When a nickel substitutional in cubic copper (Cu) (No. 225) is calculated with PBEsol on r2SCAN geometries (remark: not checked against measurements), the solution energy of Ni relative to bulk Ni is -0.03 eV.

We ran r2SCAN+rVV10 on rescaled r2SCAN geometries on F bound to the N vacancy in cubic tungsten mononitride (WN) (No. 221) (F next to 4 W and 8 N, including the vacancy's formation, F taken from HF with release of H2, removed N referred to the pure element) (remark: not checked against measurements) and found that its heat of solution without zero-point correction is 1.51 eV and its heat of solution with the ZPE correction calculated in r2SCAN is 1.46 eV.

When the N–vacancy complex in cubic niobium (Nb) (No. 229) (N next to 6 Nb, including the vacancy's formation, N taken from N2 gas) is calculated with PBEsol on rescaled r2SCAN geometries (remark: not checked against measurements), the heat of solution without zero-point correction is -0.16 eV and the heat of solution with the ZPE correction calculated in r2SCAN is -0.14 eV.

We ran r2SCAN+rVV10 on one CH4 molecule in densified amorphous SiO2 (at one cell's lowest site, centred 2.45 Å from the nearest atom of the undisturbed glass, closest contact H to O 2.18 Å) (remark: not checked against measurements; the glass is a bond-switching model) and found that its dissolution energy (referenced to the free gas, negative if favorable) is 0.40 eV and its vibrational zero-point contribution to the solution energy E_sol is 0.12 eV.

When F bound to the N vacancy in trigonal ditantalum nitride (Ta2N) (No. 162) (the lowest of the inequivalent N sites, F next to 4 Ta and 2 N, including the vacancy's formation, F taken from HF with release of H2, removed N referred to the pure element) is calculated with r2SCAN+rVV10 on rescaled r2SCAN geometries (remark: not checked against measurements), the heat of solution without zero-point correction is 4.92 eV and the heat of solution with the ZPE correction calculated in r2SCAN is 4.89 eV.

We ran HSE06 on r2SCAN geometries on an extra Ca atom in fluorosilicate glass (SiOF) with 7% F (charge +1, Fermi level at mid-gap, mean over cells' lowest sites) (remark: not checked against measurements; the glass is a bond-switching model; charge or spin leaves the guest in some cells) and found that its solution energy with a gas-phase Ca atom as reference is -2.47 eV.

We ran r2SCAN+rVV10 on r2SCAN geometries on an excess Mg atom in non-crystalline AlN (charge 0, mean over cells' lowest sites) (remark: not checked against measurements; a learned potential made the glass) and found that its solution energy relative to bulk Mg is 0.71 eV and its solution energy with a gas-phase Mg atom as reference is -1.10 eV.

We ran PBE0-D3(BJ) on r2SCAN+rVV10 geometries on one H2O molecule in amorphous Si42C10O64 cell representing H-free SiOC with 9 at.% C (at one cell's lowest site, centred 2.67 Å from the nearest atom of the undisturbed glass, closest contact H to O 1.94 Å) (remark: not checked against measurements; the glass is a bond-switching model; for the intact gas, which may also react with the glass) and found that its dissolution energy (referenced to the free gas, negative if favorable) is -0.57 eV.

When F bound to the Ni vacancy in cubic nickel monoaluminide (NiAl) (No. 221) (F next to 2 Al, including the vacancy's formation, F taken from HF with release of H2, removed Ni referred to the pure element) is calculated with DFT (r2SCAN) (remark: not checked against measurements), the heat of solution without zero-point correction is 2.05 eV and the ZPE-corrected solution energy is 1.98 eV.

We ran DFT (r2SCAN) on O bound to the B vacancy in hexagonal titanium diboride (TiB2) (No. 191) (O next to 1 B, including the vacancy's formation, O taken from O2 gas, removed B referred to the pure element) (remark: not checked against measurements) and found that its heat of solution without zero-point correction is 2.45 eV and its ZPE-corrected solution energy is 2.49 eV.

We ran DD-PBE0 on r2SCAN geometries on an excess Mg atom in non-crystalline MgSiO3 (charge +2, Fermi level at mid-gap, mean over cells' lowest sites) (remark: not checked against measurements; a learned potential made the glass; the glass settled further in some cells) and found that its solution energy with a gas-phase Mg atom as reference is -4.72 eV.

We ran DFT (r2SCAN) on a tungsten-on-zirconium substitution in cubic zirconium nitride (ZrN) (No. 225) (rich limits set by the pure elements or spontaneous vacancies, ignoring other compounds) (remark: not checked against measurements) and found that its solution energy of W under Zr-rich conditions, relative to bulk W is 3.66 eV and its solution energy of W under N-rich conditions, relative to bulk W is 1.45 eV.

We ran DFT (r2SCAN) on Mn on Ta's site in Ta (Im-3m) (remark: not checked against measurements) and found that its solution energy of Mn relative to bulk Mn is 0.38 eV.

When a silver-on-silicon substitution in orthorhombic nickel monosilicide (NiSi) (No. 62) (rich limits set by the pure elements or spontaneous vacancies, ignoring other compounds) is calculated with DFT (r2SCAN) (remark: not checked against measurements), the solution energy of Ag under Ni-rich conditions, relative to bulk Ag is 0.87 eV and the solution energy of Ag under Si-rich conditions, relative to bulk Ag is 1.82 eV.

We ran DFT (r2SCAN) on a silver-on-carbon substitution in trigonal ditungsten carbide (W2C) (No. 162) (the lowest of the inequivalent sites, rich limits set by the pure elements or spontaneous vacancies, ignoring other compounds) (remark: not checked against measurements) and found that its solution energy of Ag under W-rich conditions, relative to bulk Ag is 6.20 eV and its solution energy of Ag under C-rich conditions, relative to bulk Ag is 6.29 eV.

We ran RPBE on r2SCAN geometries on La on Ir's site in Ir (Fm-3m) (remark: not checked against measurements; may not be converged with the cell's size) and found that its solution energy of La relative to bulk La is 1.66 eV.